Relaxed structures from a DFT study of interstitial B at the Si core of the Frank partial of vacancy type in SiC (P63mc)

They can include metastable forms and reference structures, such as a clean host or a free molecule. Learned potentials proposed many of the starting structures, and made any amorphous part.

The defect in the perfect supercell (BC384Si384, charge -3), relaxed in r2SCAN:
769
Lattice="15.992 -20.1532 0 15.992 20.1532 0 0 0 12.3107" pbc="T T T"
Si 16.019 -15.423 0.043
C 15.996 -13.293 0.004
C 10.653 -13.224 -0.001
C 21.328 -13.225 0.003
Si 14.243 -12.625 0.001
Si 19.549 -12.587 0.001
C 19.553 -10.693 -0.001
Si 15.994 -10.086 -0.001
C 10.66 -8.187 -0.001
C 15.992 -8.191 0
C 21.325 -8.187 -0.001
Si 7.108 -7.561 0.001
Si 12.439 -7.56 0.001
Si 17.768 -7.561 0.001
Si 23.1 -7.558 -0.001
C 7.107 -5.666 0.005
C 12.436 -5.665 0.004
C 17.766 -5.664 0.004
C 23.097 -5.664 0.003
Si 5.331 -5.044 0.005
Si 10.66 -5.041 0.004
Si 15.99 -5.042 0.003
Si 21.32 -5.04 0.002
Si 26.651 -5.043 0.002
C 5.333 -3.156 0.003
C 10.662 -3.152 0.002
C 15.991 -3.153 0.001
C 21.321 -3.152 -0.001
Si 3.555 -2.529 0.001
Si 8.885 -2.522 0.002
Si 14.215 -2.523 0.001
Si 19.545 -2.522 -0.001
C 3.558 -0.633 0
C 8.889 -0.627 -0.001
Si 5.334 -0.001 0.002
C 5.342 1.89 0.005
C 10.666 1.885 0.001
C 15.992 1.884 -0.001
Si 7.117 2.519 0.002
Si 12.44 2.516 0.001
Si 17.767 2.516 -0.001
C 7.12 4.413 0.006
C 12.439 4.41 0.005
C 17.765 4.41 0.003
C 23.091 4.412 0
C 28.425 4.427 0.003
Si 5.341 5.037 0.007
Si 10.664 5.035 0.004
Si 15.99 5.034 0.003
Si 21.317 5.035 0.001
C 10.664 6.923 0.001
C 15.992 6.922 0
C 21.32 6.923 -0.001
Si 8.886 7.555 0.001
Si 14.216 7.552 0
Si 19.544 7.553 -0.001
C 21.324 11.959 0
Si 17.769 12.586 0
C 12.434 14.48 0.002
C 17.768 14.478 0.004
Si 15.99 15.101 0.002
Si 17.975 -17.492 0.103
C 16.233 -17.312 0.387
C 13.302 -13.19 1.542
Si 11.539 -12.579 1.536
Si 16.872 -12.618 1.521
C 11.542 -10.689 1.535
C 16.883 -10.706 1.536
C 22.215 -10.7 1.537
Si 7.996 -10.079 1.535
Si 13.329 -10.083 1.533
Si 18.657 -10.08 1.539
C 7.996 -8.19 1.539
C 13.326 -8.19 1.538
C 18.658 -8.188 1.539
C 23.989 -8.19 1.538
Si 9.773 -7.558 1.54
Si 15.104 -7.561 1.539
Si 20.433 -7.558 1.539
Si 25.765 -7.561 1.538
C 9.771 -5.664 1.544
C 15.101 -5.665 1.543
C 20.432 -5.663 1.542
C 25.762 -5.667 1.541
Si 7.995 -5.041 1.544
Si 13.325 -5.042 1.542
Si 18.655 -5.041 1.542
Si 23.986 -5.04 1.54
C 2.674 -3.169 1.542
C 7.997 -3.153 1.541
C 13.326 -3.153 1.54
C 18.656 -3.152 1.538
C 23.986 -3.152 1.537
C 29.312 -3.174 1.544
Si 6.22 -2.522 1.541
Si 11.551 -2.522 1.54
Si 16.88 -2.522 1.538
Si 22.21 -2.521 1.536
Si 27.542 -2.522 1.536
C 6.224 -0.627 1.54
C 11.553 -0.628 1.536
C 16.882 -0.628 1.534
C 22.21 -0.627 1.532
C 27.546 -0.624 1.531
Si 2.678 -0.01 1.543
Si 8 -0.002 1.539
Si 13.329 -0.004 1.536
Si 18.657 -0.003 1.534
Si 23.987 -0.002 1.531
Si 29.332 -0.003 1.525
C 8.004 1.887 1.543
C 13.329 1.885 1.539
C 18.655 1.885 1.537
C 23.982 1.886 1.534
C 29.349 1.896 1.519
Si 9.779 2.517 1.541
Si 15.104 2.515 1.538
Si 20.43 2.516 1.536
Si 25.76 2.519 1.53
C 9.779 4.411 1.545
C 15.102 4.409 1.543
C 20.428 4.41 1.54
C 25.754 4.414 1.538
Si 8.003 5.036 1.546
Si 13.327 5.034 1.543
Si 18.653 5.034 1.541
Si 23.981 5.037 1.538
C 8 6.925 1.541
C 13.328 6.922 1.539
C 18.655 6.922 1.539
C 23.983 6.926 1.538
Si 6.222 7.558 1.542
Si 11.551 7.554 1.539
Si 16.88 7.553 1.538
Si 22.209 7.554 1.538
C 11.553 9.448 1.534
C 16.883 9.446 1.534
C 22.211 9.448 1.535
Si 7.999 10.075 1.536
Si 13.329 10.07 1.535
Si 18.659 10.07 1.535
C 13.326 11.957 1.537
C 18.659 11.958 1.538
Si 15.103 12.586 1.538
Si 20.436 12.589 1.54
C 15.1 14.478 1.543
C 20.436 14.481 1.544
Si 13.321 15.099 1.544
Si 18.66 15.101 1.543
Si 13.28 -15.062 1.568
Si 18.709 -15.064 1.559
C 18.676 -13.191 1.558
C 0.907 -0.669 1.557
C 2.747 1.868 1.592
Si 4.494 2.517 1.575
C 4.483 4.415 1.567
Si 16.89 17.603 1.552
Si 15.094 -17.492 1.743
C 15.003 -15.615 1.687
C 16.002 -18.286 3.145
Si 17.773 -17.623 3.077
C 17.768 -15.723 3.074
Si 15.982 -15.065 3.122
C 10.652 -13.223 3.078
C 16.001 -13.191 3.098
C 21.332 -13.221 3.086
Si 14.215 -12.587 3.077
Si 19.553 -12.579 3.089
C 8.883 -10.701 3.074
C 14.216 -10.694 3.077
C 19.554 -10.688 3.083
Si 10.66 -10.075 3.075
Si 15.997 -10.081 3.074
Si 21.328 -10.073 3.078
C 10.66 -8.187 3.079
C 15.993 -8.188 3.078
C 21.326 -8.185 3.077
Si 7.108 -7.561 3.079
Si 12.439 -7.56 3.078
Si 17.768 -7.558 3.078
Si 23.1 -7.557 3.077
C 7.107 -5.667 3.083
C 12.436 -5.665 3.082
C 17.766 -5.663 3.081
C 23.097 -5.663 3.08
Si 5.33 -5.044 3.083
Si 10.66 -5.041 3.082
Si 15.99 -5.041 3.081
Si 21.32 -5.039 3.079
Si 26.651 -5.042 3.079
C 5.334 -3.156 3.082
C 10.662 -3.153 3.08
C 15.991 -3.152 3.078
C 21.321 -3.151 3.076
C 26.651 -3.153 3.075
Si 3.558 -2.526 3.082
Si 8.886 -2.522 3.08
Si 14.215 -2.522 3.078
Si 19.544 -2.522 3.076
Si 24.875 -2.521 3.075
C 3.565 -0.635 3.083
C 8.89 -0.627 3.077
C 14.217 -0.628 3.074
C 19.545 -0.627 3.072
C 24.876 -0.627 3.069
C 30.21 -0.633 3.068
Si 5.34 -0.004 3.085
Si 10.665 -0.003 3.076
Si 15.993 -0.004 3.073
Si 21.321 -0.003 3.071
Si 26.654 -0.002 3.067
C 5.366 1.883 3.104
C 10.667 1.885 3.08
C 15.991 1.885 3.076
C 21.317 1.886 3.074
C 26.649 1.886 3.067
Si 7.129 2.518 3.092
Si 12.441 2.516 3.079
Si 17.766 2.516 3.076
Si 23.094 2.518 3.072
Si 28.424 2.524 3.064
C 7.127 4.413 3.092
C 12.44 4.41 3.083
C 17.765 4.41 3.08
C 23.09 4.412 3.077
C 28.394 4.418 3.091
Si 5.352 5.042 3.094
Si 10.665 5.035 3.083
Si 15.99 5.034 3.081
Si 21.316 5.035 3.078
Si 26.633 5.04 3.084
C 10.664 6.923 3.079
C 15.992 6.922 3.078
C 21.319 6.924 3.077
Si 8.888 7.555 3.079
Si 14.216 7.553 3.077
Si 19.544 7.553 3.077
Si 24.872 7.558 3.078
C 8.889 9.45 3.074
C 14.218 9.446 3.072
C 19.547 9.447 3.073
Si 10.664 10.072 3.074
Si 15.994 10.07 3.073
Si 21.324 10.072 3.074
C 10.661 11.96 3.076
C 15.993 11.957 3.077
C 21.323 11.96 3.078
Si 12.437 12.588 3.078
Si 17.769 12.588 3.078
C 12.433 14.48 3.083
C 17.767 14.481 3.083
Si 15.988 15.101 3.083
C 15.989 16.983 3.083
Si 14.215 17.624 3.073
Si 15.996 20.143 3.077
Si 15.107 -17.635 4.642
C 15.102 -15.737 4.647
Si 13.322 -15.116 4.619
Si 18.658 -15.112 4.619
C 13.325 -13.225 4.617
C 18.664 -13.22 4.623
Si 11.548 -12.596 4.614
Si 16.888 -12.579 4.625
C 11.55 -10.7 4.613
C 16.888 -10.687 4.621
C 22.218 -10.699 4.616
Si 7.996 -10.079 4.614
Si 13.329 -10.076 4.614
Si 18.663 -10.069 4.619
C 7.996 -8.19 4.617
C 13.326 -8.187 4.618
C 18.659 -8.182 4.618
C 23.99 -8.189 4.615
Si 9.773 -7.559 4.618
Si 15.104 -7.559 4.617
Si 20.435 -7.556 4.617
Si 25.765 -7.56 4.615
C 9.771 -5.665 4.622
C 15.101 -5.664 4.621
C 20.432 -5.662 4.619
C 25.762 -5.666 4.618
Si 7.995 -5.041 4.622
Si 13.325 -5.042 4.621
Si 18.654 -5.04 4.619
Si 23.985 -5.04 4.618
C 2.667 -3.159 4.619
C 7.998 -3.154 4.62
C 13.326 -3.153 4.618
C 18.656 -3.152 4.616
C 23.986 -3.152 4.614
C 29.317 -3.156 4.614
Si 6.222 -2.523 4.62
Si 11.551 -2.522 4.618
Si 16.879 -2.522 4.616
Si 22.209 -2.521 4.614
Si 27.541 -2.521 4.612
C 0.895 -0.637 4.613
C 6.228 -0.63 4.621
C 11.554 -0.628 4.614
C 16.881 -0.628 4.611
C 22.209 -0.627 4.609
C 27.542 -0.626 4.607
Si 2.67 0 4.617
Si 8.003 -0.003 4.619
Si 13.33 -0.004 4.614
Si 18.657 -0.003 4.611
Si 23.986 -0.002 4.608
Si 29.321 0 4.605
C 2.675 1.891 4.624
C 8.012 1.885 4.627
C 13.329 1.885 4.617
C 18.653 1.885 4.613
C 23.98 1.886 4.608
C 29.314 1.891 4.604
Si 4.45 2.519 4.627
Si 9.783 2.517 4.622
Si 15.104 2.515 4.616
Si 20.428 2.516 4.612
Si 25.756 2.519 4.606
C 4.449 4.415 4.625
C 9.782 4.411 4.625
C 15.103 4.409 4.62
C 20.426 4.41 4.617
C 25.745 4.413 4.619
Si 8.007 5.037 4.626
Si 13.328 5.034 4.621
Si 18.652 5.035 4.618
Si 23.975 5.037 4.618
C 8.003 6.926 4.62
C 13.328 6.922 4.617
C 18.655 6.922 4.616
C 23.981 6.926 4.617
Si 6.226 7.56 4.62
Si 11.553 7.554 4.616
Si 16.88 7.553 4.616
Si 22.208 7.555 4.616
C 11.553 9.448 4.612
C 16.883 9.446 4.611
C 22.211 9.449 4.612
Si 8.001 10.076 4.614
Si 13.329 10.07 4.612
Si 18.659 10.071 4.612
C 13.327 11.957 4.615
C 18.658 11.959 4.616
Si 15.103 12.587 4.617
Si 20.434 12.591 4.617
C 15.099 14.479 4.621
C 20.433 14.485 4.622
Si 13.323 15.109 4.618
Si 18.656 15.108 4.621
Si 16.882 17.625 4.617
C 15.997 -18.273 6.142
C 19.544 -0.628 6.149
C 24.873 -0.627 6.146
C 30.208 -0.628 6.145
Si 0.005 -0.005 6.147
Si 21.319 -0.003 6.148
Si 26.65 -0.001 6.145
C 21.313 1.885 6.149
C 26.639 1.888 6.142
Si 23.086 2.517 6.146
Si 28.417 2.52 6.139
Si 17.773 -17.634 6.161
C 17.771 -15.737 6.162
Si 15.991 -15.109 6.167
C 10.657 -13.227 6.154
C 15.997 -13.218 6.161
C 21.329 -13.225 6.158
Si 14.217 -12.596 6.156
Si 19.55 -12.593 6.158
C 8.884 -10.702 6.151
C 14.218 -10.699 6.153
C 19.552 -10.697 6.155
Si 10.663 -10.079 6.152
Si 15.996 -10.074 6.157
Si 21.327 -10.075 6.154
C 10.661 -8.19 6.156
C 15.992 -8.185 6.157
C 21.324 -8.187 6.155
Si 7.107 -7.56 6.156
Si 12.438 -7.559 6.157
Si 17.768 -7.555 6.156
Si 23.1 -7.558 6.155
C 7.106 -5.666 6.161
C 12.436 -5.665 6.16
C 17.766 -5.661 6.159
C 23.096 -5.664 6.157
Si 5.329 -5.042 6.16
Si 10.66 -5.041 6.16
Si 15.989 -5.04 6.159
Si 21.32 -5.039 6.157
Si 26.65 -5.041 6.156
C 5.332 -3.154 6.159
C 10.662 -3.153 6.158
C 15.991 -3.152 6.156
C 21.32 -3.152 6.154
C 26.65 -3.153 6.152
Si 3.554 -2.522 6.157
Si 8.887 -2.522 6.158
Si 14.215 -2.523 6.156
Si 19.544 -2.522 6.154
Si 24.874 -2.521 6.152
C 3.559 -0.627 6.157
C 8.891 -0.629 6.156
C 14.217 -0.628 6.152
Si 5.335 -0.002 6.158
Si 10.666 -0.004 6.155
Si 15.993 -0.004 6.152
C 5.339 1.886 6.164
C 10.669 1.884 6.159
C 15.992 1.884 6.154
Si 7.114 2.518 6.161
Si 12.443 2.516 6.158
Si 17.767 2.516 6.154
C 7.114 4.413 6.162
C 12.442 4.41 6.161
C 17.765 4.41 6.159
C 23.085 4.412 6.155
C 28.417 4.414 6.154
Si 5.334 5.038 6.162
Si 10.668 5.035 6.161
Si 15.99 5.034 6.159
Si 21.313 5.035 6.156
Si 26.643 5.037 6.154
C 10.666 6.924 6.157
C 15.992 6.922 6.155
C 21.318 6.924 6.155
Si 8.89 7.557 6.156
Si 14.216 7.552 6.155
Si 19.543 7.554 6.154
Si 24.874 7.556 6.154
C 14.218 9.446 6.15
C 19.547 9.447 6.15
C 8.89 9.451 6.152
Si 10.665 10.073 6.151
Si 15.994 10.07 6.151
Si 21.323 10.073 6.152
C 10.662 11.961 6.153
C 15.993 11.957 6.154
C 21.323 11.961 6.155
Si 12.438 12.591 6.154
Si 17.769 12.59 6.155
C 12.434 14.485 6.157
C 17.766 14.483 6.16
Si 15.988 15.107 6.157
C 15.99 16.993 6.153
Si 14.215 17.631 6.151
Si 15.1 -17.63 7.643
C 15.099 -15.737 7.688
Si 13.319 -15.117 7.692
Si 18.657 -15.113 7.701
C 13.325 -13.226 7.693
C 18.663 -13.221 7.695
Si 11.549 -12.598 7.693
Si 16.883 -12.593 7.702
C 11.551 -10.702 7.691
C 16.886 -10.697 7.694
C 22.218 -10.699 7.691
Si 7.996 -10.079 7.691
Si 13.33 -10.08 7.694
Si 18.661 -10.072 7.692
C 7.996 -8.191 7.694
C 13.327 -8.19 7.695
C 18.658 -8.184 7.693
C 23.989 -8.189 7.693
Si 9.773 -7.56 7.695
Si 15.103 -7.559 7.697
Si 20.434 -7.556 7.694
Si 25.765 -7.56 7.692
C 9.771 -5.665 7.699
C 15.101 -5.664 7.699
C 20.432 -5.662 7.697
C 25.761 -5.667 7.695
Si 7.995 -5.041 7.699
Si 13.325 -5.042 7.699
Si 18.655 -5.04 7.698
Si 23.985 -5.041 7.695
C 2.667 -3.157 7.696
C 7.997 -3.153 7.697
C 13.327 -3.153 7.696
C 18.656 -3.152 7.694
C 23.984 -3.153 7.691
C 29.316 -3.156 7.69
Si 6.22 -2.522 7.697
Si 11.551 -2.522 7.696
Si 16.88 -2.522 7.694
Si 22.208 -2.522 7.691
Si 27.539 -2.522 7.689
C 0.892 -0.639 7.681
C 6.224 -0.628 7.696
C 11.555 -0.628 7.692
C 16.881 -0.628 7.689
C 22.206 -0.628 7.686
C 27.537 -0.628 7.683
Si 2.666 -0.001 7.697
Si 8 -0.003 7.695
Si 13.33 -0.004 7.692
Si 18.657 -0.004 7.689
Si 23.98 -0.003 7.684
Si 29.316 0.001 7.682
C 2.669 1.889 7.706
C 8.002 1.885 7.698
C 13.33 1.884 7.695
C 18.654 1.885 7.692
C 23.966 1.885 7.68
C 29.303 1.89 7.67
Si 4.444 2.519 7.7
Si 9.778 2.516 7.697
Si 15.105 2.515 7.695
Si 20.429 2.516 7.691
Si 25.735 2.519 7.674
C 4.447 4.415 7.699
C 9.78 4.411 7.698
C 15.103 4.409 7.699
C 20.427 4.41 7.697
C 25.745 4.413 7.688
Si 8.005 5.037 7.697
Si 13.328 5.034 7.699
Si 18.653 5.034 7.697
Si 23.976 5.037 7.691
C 8.003 6.926 7.694
C 13.328 6.922 7.695
C 18.655 6.922 7.694
C 23.982 6.926 7.693
Si 6.226 7.559 7.695
Si 11.553 7.554 7.694
Si 16.88 7.553 7.693
Si 22.208 7.555 7.693
C 11.553 9.448 7.69
C 16.883 9.446 7.689
C 22.211 9.449 7.689
Si 8 10.075 7.691
Si 13.329 10.07 7.689
Si 18.659 10.071 7.69
C 13.326 11.957 7.691
C 18.658 11.958 7.693
Si 15.102 12.587 7.692
Si 20.434 12.591 7.695
C 15.098 14.478 7.694
C 20.433 14.485 7.699
Si 13.323 15.109 7.694
Si 18.656 15.109 7.699
Si 16.881 17.624 7.689
C 15.995 -18.279 9.121
Si 17.757 -17.62 9.242
C 17.772 -15.725 9.245
Si 15.981 -15.11 9.237
C 10.654 -13.225 9.232
C 15.994 -13.223 9.233
C 21.331 -13.222 9.23
Si 14.217 -12.6 9.236
Si 19.553 -12.578 9.226
C 8.884 -10.702 9.229
C 14.217 -10.702 9.23
C 19.554 -10.687 9.225
Si 10.663 -10.079 9.231
Si 15.996 -10.084 9.237
Si 21.328 -10.073 9.23
C 10.661 -8.19 9.233
C 15.992 -8.19 9.234
C 21.325 -8.185 9.232
Si 7.107 -7.56 9.233
Si 12.439 -7.561 9.235
Si 17.768 -7.559 9.235
Si 23.1 -7.557 9.232
C 7.106 -5.666 9.238
C 12.436 -5.666 9.238
C 17.766 -5.664 9.237
C 23.097 -5.664 9.235
Si 5.329 -5.042 9.238
Si 10.66 -5.041 9.237
Si 15.99 -5.041 9.237
Si 21.32 -5.04 9.236
Si 26.65 -5.044 9.232
C 5.332 -3.154 9.236
C 10.662 -3.153 9.235
C 15.991 -3.152 9.234
C 21.321 -3.152 9.232
C 26.648 -3.157 9.227
Si 3.555 -2.522 9.236
Si 8.886 -2.522 9.235
Si 14.215 -2.522 9.234
Si 19.544 -2.522 9.232
Si 24.872 -2.523 9.228
C 3.556 -0.624 9.238
C 8.889 -0.628 9.232
C 14.218 -0.628 9.23
C 19.545 -0.628 9.227
C 24.866 -0.63 9.221
C 30.205 -0.63 9.223
Si 5.333 -0.003 9.235
Si 10.665 -0.004 9.232
Si 15.993 -0.004 9.229
Si 21.32 -0.003 9.227
Si 26.64 -0.004 9.219
C 5.336 1.885 9.237
C 10.666 1.885 9.234
C 15.992 1.884 9.232
C 21.316 1.885 9.23
C 26.603 1.883 9.201
Si 7.113 2.518 9.236
Si 12.441 2.516 9.234
Si 17.767 2.516 9.232
Si 23.092 2.517 9.227
Si 28.363 2.521 9.189
C 7.123 4.413 9.233
C 12.44 4.41 9.238
C 17.765 4.41 9.237
C 23.09 4.411 9.233
C 28.401 4.415 9.221
Si 5.349 5.04 9.229
Si 10.664 5.035 9.237
Si 15.99 5.034 9.237
Si 21.316 5.035 9.234
Si 26.638 5.039 9.226
C 10.664 6.923 9.234
C 15.992 6.922 9.233
C 21.319 6.923 9.232
Si 8.888 7.555 9.233
Si 14.216 7.553 9.233
Si 19.544 7.553 9.232
Si 24.873 7.557 9.231
C 8.889 9.45 9.229
C 14.218 9.446 9.228
C 19.547 9.447 9.228
Si 10.664 10.072 9.229
Si 15.994 10.07 9.228
Si 21.324 10.072 9.229
C 10.661 11.96 9.231
C 15.992 11.957 9.231
C 21.323 11.96 9.232
Si 12.437 12.588 9.23
Si 17.769 12.588 9.232
C 12.433 14.479 9.231
C 17.767 14.48 9.236
Si 15.987 15.099 9.231
C 15.986 16.98 9.223
Si 14.213 17.625 9.229
Si 15.995 20.143 9.216
Si 14.95 -17.641 10.533
C 15.055 -15.76 10.707
C 0.908 -0.691 10.73
C 29.195 1.874 10.702
Si 13.319 -15.11 10.76
Si 18.71 -15.06 10.755
C 13.32 -13.224 10.77
C 18.676 -13.188 10.755
Si 11.55 -12.596 10.772
Si 16.87 -12.623 10.798
C 11.549 -10.7 10.769
C 16.883 -10.709 10.772
C 22.216 -10.7 10.769
Si 7.996 -10.079 10.768
Si 13.331 -10.085 10.774
Si 18.656 -10.081 10.77
C 7.996 -8.19 10.771
C 13.327 -8.192 10.773
C 18.657 -8.189 10.771
C 23.989 -8.19 10.77
Si 9.772 -7.559 10.772
Si 15.104 -7.562 10.774
Si 20.433 -7.559 10.772
Si 25.765 -7.561 10.771
C 9.771 -5.664 10.776
C 15.101 -5.665 10.776
C 20.431 -5.664 10.775
C 25.762 -5.667 10.774
Si 7.995 -5.041 10.776
Si 13.325 -5.042 10.776
Si 18.654 -5.041 10.775
Si 23.986 -5.041 10.774
C 2.675 -3.174 10.773
C 7.997 -3.153 10.774
C 13.326 -3.153 10.773
C 18.656 -3.152 10.772
C 23.986 -3.153 10.77
C 29.309 -3.173 10.76
Si 6.22 -2.521 10.774
Si 11.551 -2.522 10.773
Si 16.88 -2.522 10.772
Si 22.209 -2.522 10.77
Si 27.534 -2.528 10.765
C 6.224 -0.627 10.773
C 11.553 -0.628 10.77
C 16.882 -0.628 10.767
C 22.209 -0.628 10.765
C 27.525 -0.638 10.756
Si 2.658 -0.002 10.781
Si 8 -0.002 10.772
Si 13.329 -0.004 10.769
Si 18.658 -0.003 10.767
Si 23.985 -0.003 10.764
Si 29.3 -0.011 10.757
C 2.65 1.896 10.8
C 8.003 1.886 10.773
C 13.329 1.885 10.772
C 18.655 1.885 10.77
C 23.979 1.886 10.767
Si 4.447 2.524 10.772
Si 9.777 2.517 10.773
Si 15.104 2.515 10.772
Si 20.43 2.516 10.77
Si 25.756 2.518 10.763
C 4.478 4.418 10.76
C 9.778 4.411 10.777
C 15.102 4.409 10.776
C 20.428 4.41 10.774
C 25.755 4.413 10.77
Si 8.002 5.036 10.776
Si 13.327 5.034 10.776
Si 18.653 5.034 10.774
Si 23.981 5.036 10.771
C 8 6.925 10.773
C 13.328 6.922 10.772
C 18.655 6.922 10.772
C 23.983 6.925 10.77
Si 6.222 7.557 10.772
Si 11.551 7.554 10.772
Si 16.88 7.552 10.771
Si 22.209 7.554 10.77
C 11.553 9.448 10.767
C 16.883 9.446 10.767
C 22.211 9.448 10.767
Si 7.999 10.075 10.769
Si 13.329 10.07 10.767
Si 18.659 10.07 10.768
C 13.326 11.957 10.769
C 18.658 11.957 10.771
Si 15.103 12.586 10.771
Si 20.436 12.588 10.772
C 15.1 14.478 10.774
C 20.436 14.48 10.777
Si 13.321 15.099 10.768
Si 18.66 15.099 10.775
Si 16.89 17.591 10.752
B 15.794 -18.498 11.991
C 17.958 -15.612 12.306
C 8.882 -10.701 12.306
C 14.219 -10.71 12.308
Si 10.66 -10.075 12.306
Si 21.325 -10.076 12.309
C 26.651 -3.156 12.309
Si 24.876 -2.521 12.308
C 30.163 -0.693 12.297
C 14.217 -0.628 12.307
C 19.546 -0.628 12.305
C 24.875 -0.627 12.303
Si 10.665 -0.003 12.309
Si 15.993 -0.004 12.307
Si 21.322 -0.003 12.305
Si 26.654 -0.001 12.301
C 21.318 1.885 12.308
C 26.649 1.888 12.305
Si 23.094 2.517 12.307
Si 28.431 2.532 12.292
Si 26.649 5.039 12.309
Si 24.873 7.557 12.308
C 8.888 9.45 12.307
C 14.218 9.446 12.306
C 19.547 9.447 12.306
Si 10.663 10.072 12.307
Si 15.994 10.069 12.306
Si 21.324 10.071 12.307
C 10.661 11.96 12.309
C 15.992 11.956 12.309
Si 12.437 12.588 12.309
C 15.99 16.987 12.309
Si 14.192 17.591 12.306
Si 15.984 19.963 12.293
